crystal	case	theory	remark	result
α-cristobalite SiO2(101) with 2.4 OSiMe3 and 2.4 OH per nm²	reaction O-H* + SiMe3(NMe2) → O-SiMe3* + HNMe2 (first ligand exchange), 1.63 nm² supercell	ωB97M-V//r2SCAN+rVV10 with a CCSD(T) cluster correction	r2SCAN+rVV10 missed its lab check on barriers	activation barrier relative to the adsorbed state 0.48 eV; relative energy of the transition state (zero = separated reactants) -0.11 eV; barrier for the back reaction of the adsorbed products 1.10 eV; E$_a$,overall incl. desorption (largest energy increase from any state to a later one) 0.48 eV
Si(111) with one H bonded to every outermost Si atom	etch step (*Si)SiH(OH)2 + HF(g) + H2O(g) → *SiH + H2O(g) + SiHF(OH)2(g) (HF breaking the last Si-Si back bond, with H2O as the proton's relay), 1.15 nm² supercell	rev-vdW-DF2//r2SCAN+rVV10	r2SCAN+rVV10 missed its lab check on barriers; a lower path may exist	activation barrier relative to the adsorbed state 1.75 eV; apparent activation barrier relative to the separated reactants 0.71 eV; E$_{TS}$ − E$_{products}$(ads) 2.46 eV